Computed values

Formula & Symmetry & Case & observed & Method & Remark & Result \\
\hline
Mn₃ZnC & No. 221 & (110) biaxial strain, ε = +1.2% & unstrained Mn3ZnC (cubic, Pm-3m): ordered moment = 1.6 μB (for Mn, ferromagnetic cubic phase, between 233 K and 380 K) & MS-B86bl & - & density of states within about 0.2 eV of the Fermi level 0.433 states/eV per atom; spin polarisation near the Fermi level -12.20 %; largest spin moment on one atom 3.313 μB; energy relative to the unstrained cell 2.225 meV/atom; mean in-plane stress, positive in tension 2.825 GPa \\
TiMoPd & No. 129 & in the VMoPd lattice & - & DFT-HSE06 & - & density of states within about 0.2 eV of the Fermi level 0.425 states/eV per atom \\
Sn₂ZnN & No. 194 & - & - & vdW-DF-cx & doubtful & density of states within about 0.2 eV of the Fermi level 0.389 states/eV per atom \\
TiZn & No. 123 & - & - & r2SCAN+SOC & - & density of states within about 0.2 eV of the Fermi level 0.963 states/eV per atom; mean Fermi velocity 3.105 10⁵ m/s; Drude plasma energy (mean over directions) 4.485 eV; Drude plasma energy (in the basal plane) 4.638 eV; Drude plasma energy (along c) 4.162 eV; resistivity times mean free path, ρλ (mean over directions) 9.095 10⁻¹⁶ Ω m² \\
Ti₃Pd & No. 139 & - & - & DFT (LDA) & doubtful: the average over energy may be far from the value at the Fermi level itself, and can even change the other way & density of states within about 0.2 eV of the Fermi level 1.603 states/eV per atom \\
IrPtNiSi₃ & No. 160 & - & - & DFT (LDA) & - & density of states within about 0.2 eV of the Fermi level 0.486 states/eV per atom \\
YZrB4 & P6/mmm & - & - & DFT-PBEsol & - & density of states within about 0.2 eV of the Fermi level 0.236 states/eV per atom; shear modulus (Hill average) 202.2 GPa; Young's modulus (Hill average) 458.1 GPa; elastic constant C11 489.4 GPa; elastic constant C12 45.80 GPa; elastic constant C13 102.6 GPa \\
Ta₄W & No. 166 & -4.5% [112̄0] uniaxial strain & - & r2SCAN+SOC & - & density of states within about 0.2 eV of the Fermi level 1.018 states/eV per atom; energy relative to the unstrained cell 21.71 meV/atom; uniaxial stress, positive in tension -8.664 GPa \\